Compound & Space group & Theory & Remark & Energy of formation [eV per atom] \\
\hline
tetragonal Mn$_{3}$Rh & P$\bar{4}$m2 & LDA & doubtful: it includes the strain energy of another functional's geometry & 0.03 \\
MnAu9Cu2 & P4/mmm & LDA & doubtful: it includes the strain energy of another functional's geometry & 0.03 \\
rhombohedral Ga$_{2}$Al$_{2}$B$_{3}$N$_{7}$ & R3m & r²SCAN & - & -0.89 \\
tetragonal ScRhIn$_{5}$ & P4/mmm & r²SCAN & - & -0.46 \\
NaCaSbCl6 & P312 & LDA & doubtful: it includes the strain energy of another functional's geometry & -1.76 \\
tetragonal Ti$_{2}$MnAu$_{9}$ & P4/mmm & PBEsol & - & -0.09 \\
tetragonal HfTiZr$_{4}$Sn$_{4}$ & P4/m & PBEsol & - & -0.51 \\
trigonal Al$_{2}$SeS & P$\bar{3}$m1 & LDA & - & -0.81 \\
tetragonal Zr$_{8}$In$_{4}$GaSn$_{3}$ & I4/mmm & PET-OMat-S (machine-learned potential) & - & -0.38 \\
hexagonal LaCu$_{3}$Al$_{2}$ & P6/mmm & MS-PBEl & - & -0.34 \\
rhombohedral Al$_{5}$NAs$_{2}$Sb$_{2}$ & R3m & PET-OMat-S (machine-learned potential) & - & -0.19 \\
Hf3RhFe2Al3 & P-62m & optPBE-vdW & - & -0.57 \\
cubic potassium astatide (KAt) & Fm$\bar{3}$m & r²SCAN & - & -1.73 \\
tetragonal Hf$_{2}$VGe$_{2}$ & P4/mbm & LDA & - & -0.66 \\
Sc3O4At & P4/mmm & HSE06 & - & -3.20 \\
CdBe2ZnS4 & P3m1 & LDA & - & -0.91 \\